First-principles data

| Formula | Case | Functional | Result |
|---|---|---|---|
| first transition state in the aqueous cleavage of the Si-H bond of Si(SiH3)F2-H (a cluster model of silicon) by water | 3 further explicit waters, in pure water, associative path; at this point: Si-O forms and 2 H transfers | ωB97M-V/SMD//B3LYP-D4 | Si-H Wiberg bond order (bond to the leaving group) 0.85; q_IAO(central Si) 1.33 e; IAO-derived partial atomic charge on the H being displaced -0.23 e; WBI(Si–O, forming) 0.50 |
| first transition state in the aqueous cleavage of the Si-H bond of Si(GeH3)2(SiH3)-H (a cluster model of SiGe) by water | 3 further explicit waters, in pure water, associative path; at this point: Si-O forms and 2 H transfers | ωB97M-V/SMD//B3LYP-D4 | Si-H Wiberg bond order (bond to the leaving group) 0.90; q_IAO(central Si) 0.47 e; IAO-derived partial atomic charge on the H being displaced -0.15 e; WBI(Si–O, forming) 0.41 |
| second transition state in the aqueous oxidation of the Si-H bond of Si(SiH3)3-H (a cluster model of silicon) by ClO⁻ | 3 further explicit waters, etchant at 1 mol/L, multistep oxidation; at this point: H-O forms, Si-H breaks and O-Cl breaks | ωB97M-V/SMD//B3LYP-D4 | Si-H Wiberg bond order (bond to the leaving group) 0.63; q_IAO(central Si) 0.36 e; IAO-derived partial atomic charge on the H being displaced -0.09 e |
| the fourth intermediate in the aqueous oxidation of the Si-H bond of SiHF2-H by HO2⁻ | 3 further explicit waters, etchant at 1 mol/L, multistep oxidation; at this point: adduct | ωB97M-V/SMD//B3LYP-D4 | Si-H Wiberg bond order (bond to the leaving group) 0.83; q_IAO(central Si) 1.45 e; IAO-derived partial atomic charge on the H being displaced -0.24 e; new-bond Si–O Wiberg index 0.53 |
| the second transition state in the aqueous cleavage of the Si-H bond of Si(SiH3)(OH)2-H (a cluster model of silicon) by water | 3 further explicit waters, in pure water, associative path; at this point: Si-H breaks and H transfer | ωB97M-V/SMD//B3LYP-D4 | Si-H Wiberg bond order (bond to the leaving group) 0.38; q_IAO(central Si) 1.41 e; IAO-derived partial atomic charge on the H being displaced -0.29 e |
| the second intermediate in the aqueous cleavage of the Si-H bond of Si(SiH3)F2-H (a cluster model of silicon) by HF2⁻ | 3 further explicit waters, etchant at 1 mol/L, associative path; at this point: adduct | ωB97M-V/SMD//B3LYP-D4 | Si-H Wiberg bond order (bond to the leaving group) 0.78; q_IAO(central Si) 1.43 e; IAO-derived partial atomic charge on the H being displaced -0.30 e |
| second transition state in the aqueous cleavage of the Si-H bond of Si(GeH3)2(OH)-H (a cluster model of SiGe) by water | 3 further explicit waters, in pure water, associative path; at this point: Si-H breaks and H transfer | ωB97M-V/SMD//B3LYP-D4 | Si-H Wiberg bond order (bond to the leaving group) 0.39; q_IAO(central Si) 1.03 e; IAO-derived partial atomic charge on the H being displaced -0.31 e |
| first transition state in the aqueous oxidation of the Si-H bond of Si(OSiH3)(SiH3)(OH)-H (a cluster model of silicon with oxygen) by peracetic acid | 3 further explicit waters, etchant at 1 mol/L, multistep oxidation; at this point: Si-O forms and 2 H transfers | ωB97M-V/SMD//B3LYP-D4 | Si-H Wiberg bond order (bond to the leaving group) 0.83; q_IAO(central Si) 1.21 e; IAO-derived partial atomic charge on the H being displaced -0.21 e; WBI(Si–O, forming) 0.39 |
| first transition state in the aqueous cleavage of the Si-H bond of Si(OSiH3)3-H (a cluster model of silicon's native oxide) by HF with acetic acid | 3 further explicit waters, etchant at 1 mol/L, its parts already together, associative path; at this point: Si-F forms | ωB97M-V/SMD//B3LYP-D4 | Si-H Wiberg bond order (bond to the leaving group) 0.85; q_IAO(central Si) 1.65 e; IAO-derived partial atomic charge on the H being displaced -0.19 e; WBI(Si–F, forming) 0.18 |
| first transition state in the aqueous cleavage of the Si-H bond of Si(OSiH3)(SiH3)2-H (a cluster model of silicon's native oxide) by OH⁻ | 3 further explicit waters, etchant at 1 mol/L, associative path; at this point: Si-O forms and H transfer | ωB97M-V/SMD//B3LYP-D4 | Si-H Wiberg bond order (bond to the leaving group) 0.92; q_IAO(central Si) 0.68 e; IAO-derived partial atomic charge on the H being displaced -0.14 e; WBI(Si–O, forming) 0.13 |
| first transition state in the aqueous cleavage of the Si-H bond of SiH(SiH3)2-H (a cluster model of silicon) by HF2⁻ | 3 further explicit waters, etchant at 1 mol/L, associative path; at this point: Si-F forms and 2 H transfers | ωB97M-V/SMD//B3LYP-D4 | Si-H Wiberg bond order (bond to the leaving group) 0.92; q_IAO(central Si) 0.41 e; IAO-derived partial atomic charge on the H being displaced -0.15 e; WBI(Si–F, forming) 0.19 |
| second transition state in the aqueous cleavage of the Si-H bond of Si(OSiH3)3-H (a cluster model of silicon's native oxide) by HF2⁻ with NH4⁺ | 3 further explicit waters, etchant at 1 mol/L, its parts already together, associative path; at this point: Si-F forms, Si-H breaks and H transfer | ωB97M-V/SMD//B3LYP-D4 | Si-H Wiberg bond order (bond to the leaving group) 0.29; q_IAO(central Si) 1.85 e; IAO-derived partial atomic charge on the H being displaced -0.31 e |
| intermediate in the aqueous cleavage of the Si-H bond of Si(OH)-H on an edge of a ten-atom cage cut from silicon and capped with H, as on a (100) face (a cluster model of silicon) by HF2⁻ | 3 further explicit waters, etchant at 1 mol/L, associative path; at this point: adduct | ωB97M-V/SMD//B3LYP-D4 | Si-H Wiberg bond order (bond to the leaving group) 0.90; q_IAO(central Si) 0.77 e; IAO-derived partial atomic charge on the H being displaced -0.15 e; new-bond Si–F Wiberg index 0.38 |
| intermediate in the aqueous oxidation of the Si-H bond of SiH2(SiH3)-H (a cluster model of silicon) by HO2⁻ | 3 further explicit waters, etchant at 1 mol/L, multistep oxidation; at this point: adduct | ωB97M-V/SMD//B3LYP-D4 | Si-H Wiberg bond order (bond to the leaving group) 0.89; q_IAO(central Si) 0.50 e; IAO-derived partial atomic charge on the H being displaced -0.18 e; new-bond Si–O Wiberg index 0.30 |
| first transition state in the aqueous cleavage of the Si-H bond of Si(OH)F2-H by water | 3 further explicit waters, in pure water, associative path; at this point: Si-O forms | ωB97M-V/SMD//B3LYP-D4 | Si-H Wiberg bond order (bond to the leaving group) 0.84; q_IAO(central Si) 1.76 e; IAO-derived partial atomic charge on the H being displaced -0.23 e; WBI(Si–O, forming) 0.22 |
| intermediate in the aqueous cleavage of the Si-H bond of Si(GeH3)(OH)2-H (a cluster model of SiGe) by HF | 3 further explicit waters, etchant at 1 mol/L, associative path; at this point: adduct | ωB97M-V/SMD//B3LYP-D4 | Si-H Wiberg bond order (bond to the leaving group) 0.85; q_IAO(central Si) 1.33 e; IAO-derived partial atomic charge on the H being displaced -0.23 e; new-bond Si–F Wiberg index 0.43 |
| the intermediate in the aqueous cleavage of the Si-H bond of Si(AsH2)(SiH3)(OH)-H (a cluster model of silicon with arsenic) by water | 3 further explicit waters, in pure water, associative path; at this point: adduct | ωB97M-V/SMD//B3LYP-D4 | Si-H Wiberg bond order (bond to the leaving group) 0.74; q_IAO(central Si) 0.92 e; IAO-derived partial atomic charge on the H being displaced -0.30 e |
| first transition state in the aqueous cleavage of the Si-H bond of Si(GeH3)(OH)2-H (a cluster model of SiGe) by HF | 3 further explicit waters, etchant at 1 mol/L, associative path; at this point: Si-F forms and 2 H transfers | ωB97M-V/SMD//B3LYP-D4 | Si-H Wiberg bond order (bond to the leaving group) 0.86; q_IAO(central Si) 1.31 e; IAO-derived partial atomic charge on the H being displaced -0.21 e; WBI(Si–F, forming) 0.34 |
| first transition state in the aqueous cleavage of the Si-H bond of Si(GeH3)2(SiH3)-H (a cluster model of SiGe) by HF | 3 further explicit waters, etchant at 1 mol/L, associative path; at this point: Si-F forms and 2 H transfers | ωB97M-V/SMD//B3LYP-D4 | Si-H Wiberg bond order (bond to the leaving group) 0.91; q_IAO(central Si) 0.41 e; IAO-derived partial atomic charge on the H being displaced -0.14 e; WBI(Si–F, forming) 0.26 |
| intermediate in the aqueous cleavage of the Si-H bond of Si(SiH3)F2-H (a cluster model of silicon) by F⁻ | 3 further explicit waters, etchant at 1 mol/L, associative path; at this point: adduct | ωB97M-V/SMD//B3LYP-D4 | Si-H Wiberg bond order (bond to the leaving group) 0.79; q_IAO(central Si) 1.38 e; IAO-derived partial atomic charge on the H being displaced -0.29 e; new-bond Si–O Wiberg index 0.28 |
| transition state in the aqueous cleavage of the Si-H bond of Si(SiH3)3-H (a cluster model of silicon) by HF with H3O⁺ | 3 further explicit waters, etchant at 1 mol/L, its parts already together, direct path with no adduct; at this point: Si-F forms, Si-H breaks and 3 H transfers | ωB97M-V/SMD//B3LYP-D4 | Si-H Wiberg bond order (bond to the leaving group) 0.42; q_IAO(central Si) 0.33 e; IAO-derived partial atomic charge on the H being displaced -0.26 e; WBI(Si–F, forming) 0.34 |
| first transition state in the aqueous oxidation of the Si-H bond of Si(GeH3)(SiH3)(OH)-H (a cluster model of SiGe) by H2O2 | 3 further explicit waters, etchant at 1 mol/L, multistep oxidation; at this point: Si-O forms and H transfer | ωB97M-V/SMD//B3LYP-D4 | Si-H Wiberg bond order (bond to the leaving group) 0.78; q_IAO(central Si) 0.79 e; IAO-derived partial atomic charge on the H being displaced -0.26 e; WBI(Si–O, forming) 0.32 |
| second intermediate in the aqueous cleavage of the Si-H bond of SiHF2-H by HF2⁻ | 3 further explicit waters, etchant at 1 mol/L, associative path; at this point: adduct | ωB97M-V/SMD//B3LYP-D4 | Si-H Wiberg bond order (bond to the leaving group) 0.73; q_IAO(central Si) 1.50 e; IAO-derived partial atomic charge on the H being displaced -0.32 e |
| first transition state in the aqueous oxidation of the Si-H bond of Si(GeH3)2(SiH3)-H (a cluster model of SiGe) by HO2⁻ | 3 further explicit waters, etchant at 1 mol/L, multistep oxidation; at this point: Si-O forms | ωB97M-V/SMD//B3LYP-D4 | Si-H Wiberg bond order (bond to the leaving group) 0.84; q_IAO(central Si) 0.20 e; IAO-derived partial atomic charge on the H being displaced -0.21 e; WBI(Si–O, forming) 0.16 |
| the first transition state in the aqueous cleavage of the Si-H bond of SiH(SiH3)2-H (a cluster model of silicon) by water | 3 further explicit waters, in pure water, associative path; at this point: Si-O forms and 2 H transfers | ωB97M-V/SMD//B3LYP-D4 | Si-H Wiberg bond order (bond to the leaving group) 0.91; q_IAO(central Si) 0.38 e; IAO-derived partial atomic charge on the H being displaced -0.16 e; WBI(Si–O, forming) 0.32 |
| second intermediate in the aqueous cleavage of the Si-H bond of Si-H on the dimer of a nine-atom cage cut from Si(100) and capped with H (a cluster model of silicon) by F⁻ | 3 further explicit waters, etchant at 1 mol/L, associative path; at this point: adduct | ωB97M-V/SMD//B3LYP-D4 | Si-H Wiberg bond order (bond to the leaving group) 0.89; q_IAO(central Si) 0.37 e; IAO-derived partial atomic charge on the H being displaced -0.14 e; new-bond Si–F Wiberg index 0.26 |
| first transition state in the aqueous oxidation of the Si-H bond of SiHF2-H by peracetic acid | 3 further explicit waters, etchant at 1 mol/L, multistep oxidation; at this point: Si-O forms and H transfer | ωB97M-V/SMD//B3LYP-D4 | Si-H Wiberg bond order (bond to the leaving group) 0.85; q_IAO(central Si) 1.47 e; IAO-derived partial atomic charge on the H being displaced -0.21 e; WBI(Si–O, forming) 0.31 |
| second transition state in the aqueous cleavage of the Si-H bond of Si(SiH3)F2-H (a cluster model of silicon) by water | 3 further explicit waters, in pure water, associative path; at this point: Si-H breaks and H transfer | ωB97M-V/SMD//B3LYP-D4 | Si-H Wiberg bond order (bond to the leaving group) 0.34; q_IAO(central Si) 1.50 e; IAO-derived partial atomic charge on the H being displaced -0.27 e |
| second transition state in the aqueous oxidation of the Si-H bond of Si(SiH3)2(OH)-H (a cluster model of silicon) by HO2⁻ | 3 further explicit waters, etchant at 1 mol/L, multistep oxidation; at this point: H-O forms, Si-H breaks, O-O breaks and H transfer | ωB97M-V/SMD//B3LYP-D4 | Si-H Wiberg bond order (bond to the leaving group) 0.53; q_IAO(central Si) 0.89 e; IAO-derived partial atomic charge on the H being displaced -0.18 e |
| aqueous Si(NH2)3-H | before any attack on the bond shown by the dash | ωB97M-V/SMD//B3LYP-D4 | Si-H Wiberg bond order (bond to the leaving group) 0.83; q_IAO(central Si) 1.52 e; IAO-derived partial atomic charge on the H being displaced -0.24 e; highest occupied molecular orbital (HOMO) energy -9.310 eV; LUMO level (possibly a diffuse orbital) 1.067 eV |
| the intermediate in the aqueous cleavage of the Si-H bond of Si-H on the dimer of a nine-atom cage cut from Si(100) and capped with H (a cluster model of silicon) by water | 3 further explicit waters, in pure water, associative path; at this point: adduct | ωB97M-V/SMD//B3LYP-D4 | Si-H Wiberg bond order (bond to the leaving group) 0.89; q_IAO(central Si) 0.39 e; IAO-derived partial atomic charge on the H being displaced -0.15 e; new-bond Si–O Wiberg index 0.36 |
| second transition state in the aqueous oxidation of the Si-H bond of SiH2(SiH3)-H (a cluster model of silicon) by peracetic acid | 3 further explicit waters, etchant at 1 mol/L, multistep oxidation; at this point: H-O forms, Si-H breaks, O-O breaks and H transfer | ωB97M-V/SMD//B3LYP-D4 | Si-H Wiberg bond order (bond to the leaving group) 0.67; q_IAO(central Si) 0.67 e; IAO-derived partial atomic charge on the H being displaced -0.15 e |